DFT results

the aqueous cleavage of the B-N bond of B(OH)2-NHB(NH2)2 (a cluster model of boron nitride) by water (helped by H3PO4) (plus 3 explicit H2O, etchant conc. 1 M, proceeding associatively) was studied in ωB97M-V/SMD//B3LYP-D4 (remark: this method missed its lab check), where its activation free energy at 25 °C (largest rise from the reactants or any earlier minimum) equals 45.0 kJ/mol, its log₁₀(k_TST/s⁻¹) per bond (25 °C, [etchant] = 1 M) equals 4.9 and its decimal logarithm of the second-order Eyring rate coefficient per bond in dm³ mol⁻¹ s⁻¹ at 25 °C and infinite dilution equals 5.8. an adsorbed W monomer on clean HfO2(-111) (monoclinic phase) (not reacted with the substrate) was studied in HSE06+D3(BJ)//r2SCAN+rVV10 (remark: the same calculation in r2SCAN+rVV10 missed its lab check; rests on an intact structure that is metastable against reacting with the surface), where its adsorption energy relative to the isolated gas-phase atom (positive = exothermic) equals 2.20 eV. Within rev-vdW-DF2, the bond-breaking step that turns adsorbed AlH(CH3)2Cl into adsorbed AlH(CH3)2 plus chlorine adatom on Al/Rh-terminated RhAl(110) (remark: this method missed its lab check; a bond is so stretched that an adsorbate may be little more than its pieces; the barrier may be far too high, as the path may not begin at the reactant's lowest pose; only an estimate, as no saddle converged) is found to have an activation energy (E_a) relative to the adsorbed reactant state of 0.26 eV. A Ga atom (bonded to 4 O; 3.70 Å from the defect) at an O vacancy holding one H (charge -1; as H on metal; the missing O was bonded to 1 In and 2 Zn; nearest metals Zn at 1.9 Å, In at 2.4 Å, Zn at 2.8 Å, Ga at 3.2 Å and Ga at 3.4 Å) in low-density non-crystalline InGaZnO4 (mass density 5.24 g/cm³) was studied in r2SCAN (remark: not checked against measurements; a learned potential made the glass; metals trap two of the electrons, and in HSE06 such forms are almost never as stable as charge +1; without the cell's charged background, about 0.2 eV higher per unit of positive charge; with the core hole its sign may differ), where its ΔE_B(Ga 1s, initial state) with respect to the pristine-film Ga average equals 0.30 eV and its Ga 1s binding energy shift without final-state effects, relative to the same atom in the absence of the defect equals -0.11 eV. Within RPBE, diffusion of the Mo self-interstitial along the (114)[1-10] symmetric tilt grain boundary in C11b MoSi2 (remark: not checked against measurements; a path might leave an antisite behind; may depend on the cell's width) is found to have a migration barrier along [22-1] of 2.35 eV, a migration barrier along the easiest direction, referenced to bulk of 0.97 eV and a migration barrier in the easiest direction minus the bulk's, plus the segregation energy of -4.37 eV. Within HSE06, a vacancy of N in BN (F-43m) (charge +2, spin 1/2, about Td symmetry, nucleus: B with 4 N at 1.54 to 1.61 Å, 2.39 Å from the atom with the most spin, mean of 12 alike) (remark: in a test radical the isotropic part was over 25% off the all-electron value) is found to have a boron-11 hyperfine tensor eigenvalue closest to zero of 2.96 MHz, an intermediate-magnitude principal value of the ¹¹B hyperfine tensor of 3.12 MHz, a largest-magnitude principal value of the ¹¹B hyperfine tensor of 5.21 MHz and a part of the ¹¹B hyperfine constant a_iso due to core-electron spin polarization of -0.39 MHz. Within r2SCAN+rVV10, the reaction H* + H* → H2(g) (recombinative desorption) at neighbouring atoms of two dimers in one row (Si-H and Si-H) on Si(001)-(2×1), otherwise clean, 1 subsurface P atom under the site (surface supercell of 2.36 nm²) (remark: a bare dimer is flat rather than buckled in some state; its electronic state is in doubt) is found to have an E_ZPE(TS) − E_ZPE(initial state) of -0.09 eV. Within ωB97M-V/C-PCM//B3LYP-D4, the aqueous-phase Si-H cleavage reaction between HF and the Si(GeH3)2(SiH3)-H cluster representing SiGe (plus 3 explicit H2O, etchant conc. 1 M, proceeding associatively) (remark: this method missed its lab check; in ωB97M-V/SMD it lies below a neighboring minimum, so is no barrier from that side) is found to have a ΔG‡(TS1) relative to separated reactants (Si–F formation + 2 H transfers, 25 °C) of 95.3 kJ/mol. An O atom (bonded to 3 Ga; 2.17 Å from the defect) at an O vacancy holding one H (charge +1; as H on metal; the missing O was bonded to 4 Ga; nearest metals Ga at 1.8 Å, Ga at 2.1 Å, Ga at 2.2 Å, Ga at 2.3 Å and Ga at 3.4 Å) in Ga2O3 with an amorphous structure was studied in r2SCAN (remark: not checked against measurements; a learned potential made the glass; without the cell's charged background, about 0.2 eV higher per unit of positive charge; with the core hole its sign may differ), where its ΔE_B(O 1s, initial state) with respect to the pristine-film O average equals -0.02 eV and its O 1s binding energy shift without final-state effects, relative to the same atom in the absence of the defect equals 0.73 eV. Si nitride Si-N scission by HF (Si(NH2)3-NHSiF3 cluster, aqueous phase) (plus 3 explicit H2O, etchant conc. 1 M, proceeding associatively) was studied in ωB97M-V/C-PCM//B3LYP-D4 (remark: this method missed its lab check), where its fourth transition-state free energy with respect to infinitely separated reactants (silicon–nitrogen bond cleavage, 25 °C) equals 17.1 kJ/mol and its relative Gibbs energy of the post-reaction complex (25 °C, separated reactants as zero) equals -58.4 kJ/mol. Within LAK on r2SCAN geometries, a Ga atom (neighbours O at 1.84, 1.85, 1.90 and 2.28 Å; nearest metal Ga at 2.96 Å; 2.5 Å from the defect) with the most spin in its sphere at an O vacancy (charge +1; the missing O was bonded to 2 Ga and 1 Zn; nearest metals Ga at 1.7 Å, Ga at 2.5 Å, Zn at 2.8 Å, Ga at 3.4 Å and Ga at 3.6 Å) in amorphous gallium-zinc oxide (5:1 Ga:Zn) (remark: not checked against measurements; a learned potential made the glass; it may ionize in a larger cell; the isotropic part lacks core polarization; this form is never the stable one in HSE06) is found to have an A_iso(⁶⁹Ga) of 1643 MHz, a smallest-magnitude principal component of the ⁶⁹Ga HFC tensor of 1598 MHz, a ⁶⁹Ga HFC tensor principal value of intermediate magnitude of 1601 MHz and a principal ⁶⁹Ga HFCC (largest in magnitude) of 1729 MHz. Si on Mo's site in amorphous MoN (mean over sites) was studied in PBEsol on r2SCAN geometries (remark: not checked against measurements; a learned potential made the glass; some hops don't start from their lowest state; sites were chosen for an easy hop of the host's atom), where its hopping barrier to a neighbouring vacant Mo site equals 0.93 eV. Acetic acid adsorbed on hydroxylated monoclinic ZrO2 (-111) surface with a bridging OH density of 4.5 nm⁻² (A = 1.33 nm², P = 10 Pa) was studied in transition-state theory on HSE06-D3(BJ)//r2SCAN+rVV10 (remark: not checked against measurements; includes a rearrangement of the surface), where its log10 of the fractional coverage of physisorbed or chemisorbed intact molecules in equilibrium with the gas at 250 °C, not counting reactions equals 0.0. polar o-HfO2 with 6.25% of the cations replaced by Ti (single-domain (001) epitaxial film at +1% in-plane biaxial strain, single Hf30Ti2O64 SQS, 1 ∥ long axis, 3 ∥ polarization defined relative to the fluorite phase) was studied in LDA (remark: not checked against measurements), where its stiffness tensor element c44 equals 91 GPa, its stiffness tensor element c55 equals 88 GPa and its stiffness tensor element c66 equals 131 GPa. the gas-phase dissociative ionization e⁻ + GeMeI → GeMe⁺ + I + 2 e⁻ was studied in ωB97M-V//ωB97X-D3(BJ) (remark: not checked against measurements), where its thermodynamic threshold energy at 0 K equals 9.69 eV. The reaction B-O + H2O → B-OH + H-O of one molecule with one B-O bond in BPSG (Si28B6P4O75 model, Si:B:P = 14:3:2) (for one 1.37 Å B–O bond chosen for a low-energy transition state, attacked B bonded to 3 O, leaving O bonded to 1 B and 1 Si with a bond angle of 123°) was studied in rev-vdW-DF2 on r2SCAN+rVV10 geometries (remark: the same calculation in r2SCAN+rVV10 missed its lab check on reaction energies; the glass is a bond-switching model; other bonds change too), where its energy change on reaction, starting from the free gas and the gas-free glass (negative when favoured) equals -0.30 eV. The reaction C6H6N* + H2O → aniline + OH* at a full inhibitor layer of aniline (bound by aniline → C6H6N* + ½ H2; 2.0 per nm²) on bare tungsten(110) (supercell area of 1.48 nm²) was studied in RPBE//r2SCAN+rVV10 (remark: r2SCAN+rVV10 missed its lab check on layers' densities and losses), where its adsorbed-product state energy with respect to the isolated reactants equals -0.37 eV, its ΔE_rxn (separated reactants → separated products) equals -0.18 eV and its desorption energy of the gaseous by-product equals 0.19 eV. Within r2SCAN, an In atom (bonded to 6 O; to 5 O without the defect; 3.80 Å from the defect) at interstitial H (charge +1; as a hydroxyl; nearest metals Zn at 2.4 Å, In at 2.5 Å, In at 2.6 Å, In at 2.7 Å and In at 2.7 Å) in In-Ga-Zn oxide (amorphous, 4:1:1 metal atomic ratio) (remark: not checked against measurements; a learned potential made the glass; without the cell's charged background, about 0.2 eV higher per unit of positive charge; with the core hole its sign may differ) is found to have a ΔE_B(In 1s, initial state) with respect to the pristine-film In average of 0.07 eV and an In 1s binding energy shift without final-state effects, relative to the same atom in the absence of the defect of -0.14 eV. Within optB88-vdW//rev-vdW-DF2, formation of cyclo[C(CH)CHCHCHCH]* and H* from cyclo[C(CH2)CHCHCHCH]* on the Ir(111) facet (remark: not checked against measurements) is found to have an energy change of the surface reaction, each species adsorbed on its own of 0.68 eV. The reaction MoO2Cl2 → MoO2Cl* + Cl* at a full inhibitor layer of aniline (bound by aniline → C6H6N* + ½ H2; 2.0 per nm²), less one molecule per cell, on bare cobalt(0001) (supercell area of 1.47 nm²) was studied in rev-vdW-DF2//r2SCAN+rVV10 (remark: not checked against measurements), where its adsorbed-product state energy with respect to the isolated reactants equals -2.71 eV. Within rev-vdW-DF2//r2SCAN+rVV10, the reaction N-H* + Ru(EtCp)(NC4H4) → N-Ru(EtCp)* + pyrrole (Ru(EtCp)(NC4H4) = (ethylcyclopentadienyl)(pyrrolyl)ruthenium) at a full inhibitor layer of acetylacetone (enol) (bound by Hacac + NH2* → C5H7O2* + NH3; 3.4 per nm²), less one molecule per cell, on NH2/NH-terminated amorphous Si3N4 (4.3 NH2/nm², 4.3 NH/nm²) (supercell area of 1.16 nm²) (remark: not checked against measurements; its edge-sharing tetrahedra may be unusually reactive; one patch of a glass that a learned potential made; the slab has a lower form) is found to have a transition-state energy relative to the separated reactants of 1.70 eV, an activation energy E_a referenced to the adsorbed state of 2.42 eV, a ΔE‡ shift of the TS level by the inhibitor (inhibited − uninhibited, best site on each) of 1.40 eV, an adsorbed-product state energy with respect to the isolated reactants of 1.28 eV and a ΔE_rxn (separated reactants → separated products) of 1.91 eV. Within ωB97M-V//ωB97X-D3(BJ), the gas-phase dissociative electron attachment e⁻ + ScOCl → ScCl + O⁻ (remark: not checked against measurements; a ground state's spin is unsure; spin-contaminated) is found to have a thermodynamic threshold energy at 0 K of 5.43 eV. gaseous AlF2Br (name: bromodifluoroaluminium) was studied in binary-encounter-Bethe (BEB) theory on Hartree-Fock orbitals with an ωB97M-V threshold (remark: not checked against measurements), where its electron-impact TICS at 12 eV equals 0.0301 Å², its electron-impact TICS at 15 eV equals 0.728 Å², its electron-impact TICS at 20 eV equals 2.19 Å², its electron-impact TICS at 30 eV equals 4.66 Å², its electron-impact TICS at 50 eV equals 6.81 Å² and its electron-impact TICS at 70 eV equals 7.41 Å². Within PBEsol, the Σ51 (772)[1-10] symmetric tilt grain boundary in bcc Ta (remark: the same calculation in r2SCAN missed its lab check; may depend on the cell's size) is found to have a specific grain boundary energy of 1.341 J/m^2.